Calculated properties

Task: estimate the r2SCAN+D4 result for AuHg2Te2F (space group P-1).
Answer: volume 25.9 Å3/atom

Task: estimate the r2SCAN+rVV10 result for OsSb2Te (space group C2).
Answer: volume 25.3 Å3/atom